First-principles data

Q: What does PET-OMAD-S (machine-learned potential) give for orthorhombic TiGeSi (Fdd2)?
A: The volume is 15 Å³ per atom.

Q: What does PW91 give for trigonal lanthanum lutetium oxide (P3m1) (remark: doubtful: it includes the strain energy of another functional's geometry)?
A: The formation energy is -3.4 eV per atom.

Q: What does PBE give for a two-dimensional crystal of Al2SeS?
A: The calculated smallest direct gap is 2.036 eV.

Q: What does PBEsol give for tetragonal CaPbTi2O6 (P4/mmm)?
A: The lattice constant a is 3.880 Å, the lattice constant c is 7.769 Å, the density is 6.234 g/cm³, the mean distance to the nearest neighbour is 2.088 Å, the shortest distance from Ti to its first shell of neighbours is 1.903 Å and the longest distance from Ti to its first shell of neighbours is 1.981 Å.